Simulation summary

AlI3 adsorbed on Al/Cu-terminated η2-CuAl(001) (axes b < c < a) by rev-vdW-DF2 -> minimum bond length from adsorbed-species aluminum to surface copper 2.35 angstrom, minimum bond length from adsorbed-species iodine to surface aluminum 2.77 angstrom, maximum Al–I bond distance in the adsorbate 2.74 angstrom